DFT results

Calculations on a bilayer of WSSe (Se-W-S from the bottom) on WSSe (S-W-Se from the bottom) sliding from AbA BcB to AbA CaC stacking (at +4% biaxial strain, sites lettered from the bottom, anions in capitals) with LDA (remark: not checked against measurements) yield a 2D elastic constant C11 of one layer of 108.0 N/m and a 2D elastic constant C12 of one layer of 21.8 N/m. Calculations on AP-stacked bilayer CdBr2 along the sliding path from AbC AcB to AbC BaC (bottom-up stacking notation, uppercase anions) with r2SCAN+rVV10 (remark: not checked against measurements) yield a 2D elastic constant C11 of one layer of 32.0 N/m and a 2D elastic constant C12 of one layer of 10.7 N/m.